DFT results

| formula | case | theory | remark | result |
|---|---|---|---|---|
| crystalline SiO2 in the α-cristobalite form, (101) face, with 4.9 F atoms/nm² | etch step (*O)2SiF2 + F(g) → (*O)SiF3 + *O• (F• breaking the Si-O back bond, from the Si side; once the site has reacted with 1 HF), A = 1.63 nm² per surface cell | ωB97M-V//r²SCAN+rVV10 | not checked against measurements | binding energy of the reactant on the surface before reaction (negative if bound) -0.05 eV; energy change from the separated reactants to the product -0.62 eV; energy change of reaction from isolated reactants to product, best site found -0.87 eV |
| H-terminated Si(001)-2×1 (except at the reaction site) | reaction Al(CH3)3(g) → Al(CH3)2* + CH3* (dissociative adsorption) at the two atoms of one dimer (bare Si and bare Si), lateral cell size 2.36 nm² | RPBE//r²SCAN+rVV10 | not checked against measurements | reactant Ead (negative for exothermic adsorption) -0.10 eV; relative energy of the product (non-interacting reactants taken as zero) -1.87 eV |